formula, symmetry, case, functional, DOS within ~0.4 eV of E_F [states/eV per atom]
tetragonal Sc2Sn3Bi, "I4_1/amd, no. 141", "Sb-for-Sn substitution (Sb_Sn) (next to 2 Bi, 6 Sc and 4 Sn), 1 of 12 replaced", OFR2, 0.457
cubic PdCu4Sb, "F-43m, no. 216", "neutral Pd-on-Sb antisite defect (Pd_Sb), simulation box of 24 atoms", HISS, 0.286